Formula	Space group	System	Functional	Result
LuSbI6	C2	sheet, 1 layer	HSE06+D3	avg. NN distance r_NN 2.990 Å; thickness d from the bottommost to the topmost atom 3.472 Å; cell length a 7.534 Å
Au4InGa2	-	(10-11) film, about 11 Å thick (on the ordered crystal's own axes), with Sn for the outermost Ga	GGA-PBEsol	avg. NN distance r_NN 2.627 Å; thickness d from the bottommost to the topmost atom 10.09 Å; nearest-neighbour distance from a substitution site to the rest of the slab 2.703 Å
Ti2As	Pnma, No. 62	(001) face, 12.2 Å thick film	r²SCAN	avg. NN distance r_NN 2.562 Å; slab thickness between the outermost nuclei 10.44 Å; smallest interatomic separation 2.524 Å
Fe2Co2Al	R-3m, No. 166	(0001) face, 12.4 Å thick film	GGA-PBEsol	avg. NN distance r_NN 2.367 Å; slab thickness between the outermost nuclei 11.14 Å; smallest interatomic separation 2.310 Å
Rh5Al	-	slab model of the (101) surface, ~11 Å thick ({331} of the parent cubic lattice), outermost Rh replaced by Ir	GGA-PBEsol	avg. NN distance r_NN 2.551 Å; thickness d from the bottommost to the topmost atom 9.595 Å; nearest-neighbour distance from a substitution site to the rest of the slab 2.473 Å
alpha″-Fe8N	-	(101) face, 4.1 Å thick film	GGA-PBEsol	avg. NN distance r_NN 1.978 Å; slab thickness between the outermost nuclei 2.613 Å; smallest interatomic separation 1.850 Å
Ca2CrSbO6	P21/c	(010) surface, 8.3 Å film	r²SCAN	avg. NN distance r_NN 1.933 Å; slab thickness between the outermost nuclei 7.575 Å; smallest interatomic separation 1.668 Å
Cu2SnCl6	R3, No. 146	2D slab, 4-layer-thick film	HSE06+D3	avg. NN distance r_NN 2.276 Å; thickness d from the bottommost to the topmost atom 21.38 Å; average interlayer spacing 6.152 Å
WIrRh	P2_1/m, No. 11	(010) face, 6.5 Å thick film	r²SCAN	avg. NN distance r_NN 2.614 Å; slab thickness between the outermost nuclei 4.268 Å; smallest interatomic separation 2.590 Å
NbRh	-	slab model of the (001) surface, roughly 11 Å in thickness, outermost Nb sites occupied by Ta	GGA-PBEsol	avg. NN distance r_NN 2.642 Å; thickness d from the bottommost to the topmost atom 9.100 Å; nearest-neighbour distance from a substitution site to the rest of the slab 2.610 Å
SrAu2Al2	-	(100) film, about 9 Å thick (on the ordered crystal's own axes), with Ge for the outermost Al	GGA-PBEsol	avg. NN distance r_NN 2.692 Å; thickness d from the bottommost to the topmost atom 6.614 Å; nearest-neighbour distance from a substitution site to the rest of the slab 2.562 Å
Y3GeTe2	Immm	(100) surface, 6.3 Å film	r²SCAN	avg. NN distance r_NN 2.926 Å; slab thickness between the outermost nuclei 4.510 Å; smallest interatomic separation 2.771 Å
Pb2HgS3	C2/m, No. 12	(001) face, 12.0 Å thick film	HSE	avg. NN distance r_NN 2.548 Å; slab thickness between the outermost nuclei 10.90 Å; smallest interatomic separation 2.406 Å
MnTa2S6	C2/m	sheet, 1 layer	rVV10	avg. NN distance r_NN 2.398 Å; thickness d from the bottommost to the topmost atom 3.068 Å; cell length a 3.406 Å; unit-cell parameter b 17.33 Å
MgSc3In2	P4/mmm, No. 123	(110) face, 5.0 Å thick film	r²SCAN	avg. NN distance r_NN 3.014 Å; slab thickness between the outermost nuclei 3.243 Å; smallest interatomic separation 3.005 Å
Ni2Cu2Al3	R3m, No. 160	(11-20) face, 5.4 Å thick film	r²SCAN	avg. NN distance r_NN 2.393 Å; slab thickness between the outermost nuclei 4.412 Å; smallest interatomic separation 2.290 Å
In5Sn2	C2/m	(001) surface, 7.4 Å film	GGA-PBEsol	avg. NN distance r_NN 3.126 Å; slab thickness between the outermost nuclei 6.091 Å; smallest interatomic separation 3.110 Å
Hf2ZrVN4	R3m, No. 160	(11-20) face, 7.9 Å thick film	r²SCAN	avg. NN distance r_NN 2.071 Å; slab thickness between the outermost nuclei 6.442 Å; smallest interatomic separation 1.858 Å
RhPd3As8	R-3, No. 148	(0001) face, 10.4 Å thick film	r²SCAN	avg. NN distance r_NN 2.463 Å
L12 Fe3Ni	-	(111) face, 8.0 Å thick film	GGA-PBEsol	avg. NN distance r_NN 2.465 Å; slab thickness between the outermost nuclei 6.246 Å; smallest interatomic separation 2.456 Å
BaPd2Au	R-3m, No. 166	(11-20) face, 4.6 Å thick film	r²SCAN	avg. NN distance r_NN 2.762 Å; slab thickness between the outermost nuclei 2.471 Å; smallest interatomic separation 2.687 Å
Be2CdSe3	Fdd2, No. 43	(010) face, 5.8 Å thick film	HSE	avg. NN distance r_NN 2.231 Å; slab thickness between the outermost nuclei 3.890 Å; smallest interatomic separation 2.134 Å
Hf3Zr2C5	I4/mmm	(110) surface, 4.6 Å film	r²SCAN	avg. NN distance r_NN 2.202 Å; slab thickness between the outermost nuclei 2.245 Å; smallest interatomic separation 2.177 Å
Ti2Co2Al	P4/mbm, No. 127	(100) face, 10.1 Å thick film	r²SCAN	avg. NN distance r_NN 2.436 Å; slab thickness between the outermost nuclei 8.894 Å; smallest interatomic separation 2.331 Å
Ag2Cu5	R-3m, No. 166	(11-20) face, 4.0 Å thick film	r²SCAN	avg. NN distance r_NN 2.478 Å; slab thickness between the outermost nuclei 2.979 Å; smallest interatomic separation 2.340 Å
Ti5Nb	Amm2, No. 38	(110) face, 7.8 Å thick film	r²SCAN	avg. NN distance r_NN 2.666 Å; slab thickness between the outermost nuclei 6.490 Å; smallest interatomic separation 2.567 Å
CaMg5Ga2	Immm, No. 71	(010) face, 12.6 Å thick film	r²SCAN	avg. NN distance r_NN 2.824 Å; slab thickness between the outermost nuclei 11.32 Å; smallest interatomic separation 2.740 Å
CaMgF4	C2/c, No. 15	(001) face, 7.8 Å thick film	HSE	avg. NN distance r_NN 2.018 Å; slab thickness between the outermost nuclei 7.045 Å; smallest interatomic separation 1.907 Å
BaCuSe2	-	slab model of the (001) surface, thickness t ≈ 9 Å (ordered-cell indices), S substitution at the outermost Se sites	GGA-PBEsol	avg. NN distance r_NN 2.557 Å; thickness d from the bottommost to the topmost atom 6.572 Å; nearest-neighbour distance from a substitution site to the rest of the slab 2.221 Å
Fe3Pt	P63/mmc	(0001) surface, 19.2 Å film	GGA-PBEsol	avg. NN distance r_NN 2.558 Å; slab thickness between the outermost nuclei 17.01 Å; smallest interatomic separation 2.510 Å
zinc-blende boron monophosphide	-	(110) face, 19.2 Å thick film	r²SCAN	avg. NN distance r_NN 1.945 Å; slab thickness between the outermost nuclei 17.90 Å; smallest interatomic separation 1.889 Å
Hf2NiC	Cmcm, No. 63	(001) face, 8.4 Å thick film	r²SCAN	avg. NN distance r_NN 2.289 Å; slab thickness between the outermost nuclei 7.212 Å; smallest interatomic separation 2.111 Å